- rubidium niobium molybdenum oxide (RbNb3Mo2O14) in No. 166, (0001) surface, slab: large: learned potential, on a structure that it relaxed and DFT didn't E_ads of OH (MLIP energy and geometry, no DFT relaxation) 2.48 eV
- scandium gold nitride (Sc2AuN) in No. 166: r2SCAN meta-GGA formation energy -1.33 eV atom⁻¹
- Ti-Ta-W-Hg compound TiTa2W5Hg in No. 63: r2SCAN meta-GGA cell volume per atom 17.1 A^3/atom
- Sc6Sb2N5 in No. 194: r2SCAN+rVV10 formation energy -1.83 eV atom⁻¹